r2SCAN meta-GGA predicts that wurtzite AlN with Zn on 25% of the cation sites and Zr on 25% of the cation sites (stress-free, one quasi-random Al24Zn12Zr12N48 cell, single domain) (remark: not checked against measurements) has an elastic constant C11 of 274 GPa, an elastic constant C12 of 137 GPa, an elastic constant C13 of 122 GPa, an elastic constant C33 of 206 GPa and an elastic constant C44 of 84 GPa.